First-principles data

an O vacancy near the interface of amorphous Al2O3 on bixbyite In2O3(001) (a-Al2O3 side, 3.0 Å from interface 1, site with 3 Al nearest neighbors) was studied in HSE06 (remark: one site in one model; one charge is only metastable; not converged with the cell's size; a lower structure may be missing; this method missed its lab check), where its transition level above valence band of amorphous Al2O3 (+2/0) equals 4.12 eV and its transition level below conduction band of amorphous Al2O3 (+2/0) equals 1.32 eV. Within HSE06, F-decorated O vacancy near the interface of amorphous Al2O3 on amorphous SiO2 (distance from interface 1 into the amorphous SiO2: 1.7 Å) (remark: one site in one model; a metastable level; includes a wider rearrangement of the stack; this method missed its lab check) is found to have a transition level above valence band of amorphous Al2O3 (0/-1) of 3.37 eV.